First-principles data

| Formula | Symmetry | System | Functional | Result |
|---|---|---|---|---|
| KGaAl2SnP4 | P3m1 | temperature: 300 | Boltzmann equation in PET-MAD, on a structure that the potential relaxed and DFT didn't | coherence (tunnelling) conductivity normalised to total κL at room temperature (BTE, MLIP force constants) 0.82 %; four-phonon scattering fraction for heat-carrying phonons at room temperature (BTE, MLIP) 12.0 %; MLIP-BTE mean free path Λ50 at 50% thermal conductivity accumulation at room temperature 35.9 nm; BTE-calculated a-axis lattice thermal conductivity κL at room temperature using a machine learning potential (MLP) 14.69 W/mK; lattice thermal conductivity κb at room temperature from BTE calculations with an ML potential 14.69 W/mK; MLIP-based BTE lattice thermal conductivity along c at room temperature 2.67 W/mK |
| V2RuSi | No. 91 | - | r2SCAN | volume 13 Å³/atom |
| SrGe2O5 | No. 55 | - | HSE06 | ΔEf -2.1 eV atom⁻¹ |
| Gd9Ti6TaO28 | No. 1 | - | r2SCAN | modulus of rigidity (G) 78 GPa; Young's modulus 198 GPa |
| Ga4SnSb2Te | No. 121 | - | perturbation theory (r2SCAN) | clamped-ion permittivity ε∞ used for AMSET transport calculations 15.6 |
| TiAlB4 | P6/mmm | - | r2SCAN | modulus of rigidity (G) 167 GPa; Young's modulus 401 GPa |
| Ba5Nb2O9 | I4/mmm | - | r2SCAN | bulk modulus K 116 GPa |
| InNbO4 | P2/c | - | r2SCAN | modulus of rigidity (G) 68 GPa; Young's modulus 181 GPa |